Computed values

Calculations on Al5PSb4 in I-4 (-2.4% biaxial strain in the (001) plane) with DFT (r2SCAN) yield a lowest ω_opt(Γ) (< 0 if imaginary) of 86.93 1/cm, a κl,avg (300 K) of 33.33 W/m·K, a κph(300 K) perpendicular to the c axis of 32.48 W/m·K, a κL along the c axis at room temperature of 35.03 W/m·K and an isotropic average of the lattice thermal conductivity tensor at room temperature in the absence of isotopic disorder of 34.01 W/m·K.

Calculations on orthorhombic SrScAgS3 in Cmcm with r²SCANh yield a calculated direct gap Eg,dir of 2.448 eV.